DFT results

At the PBE0-D3(BJ) on r²SCAN+rVV10 geometries level, one HCl molecule in SiO$_{2}$ (amorphous) (closest guest–host pair H···O at 2.04 Å, in one cell's bottleneck, bounded by a ring of 7 Si plus 7 O and centred 2.22 Å from the nearest atom of the glass without the guest) (remark: not checked against measurements; a learned potential made the glass) shows an activation energy for permeation, from the gas phase to the top of the easiest path through the glass of 1.36 eV and a migration energy E$_{m}$ (deepest site to the peak of the lowest-barrier path across the glass) of 1.77 eV.
According to rev-vdW-DF2, the reaction Ti(cyclo[CCHCHCHCHCH])* → Ti* + cyclo[CCHCHCHCHCH]* on Si-terminated C49-TiSi2(021) (axes a < c < b) has a TS Ti···C distance (bond cleavage) of 2.40 Å, an imaginary frequency of the transition state (magnitude, rigid slab) of 76 cm⁻¹, a Q$_{ads}$^TS (Bader, net) of 0.05 e and a ZPE difference between transition state and initial state of -0.05 eV.
At the optB88-vdW//rev-vdW-DF2 level, atomic Cl coadsorbed with a pre-existing CH$_{3}$ adlayer (5.6 nm⁻²) on Al-terminated RuAl(100) (periodic surface cell of 1.07 square nanometres) (remark: the same calculation in rev-vdW-DF2 missed its lab check on clean surfaces) shows an E$_{ads}$ (negative if bound) of -3.81 eV and an adsorption energy penalty vs. the clean surface (positive = weaker binding) of 0.44 eV.
According to PW6B95-D3(BJ)//ωB97X-D3(BJ), the gas-phase protolysis Rh(CH2CHCH2)(CO)2 + N2H4 → Rh(NH2NH)(CO)2 + CH3CHCH2 (remark: the same calculation in ωB97M-V missed its lab check on transition metals' reaction enthalpies) has a ΔH$_{r}$(T = 298 K) of 19.5 kJ mol⁻¹.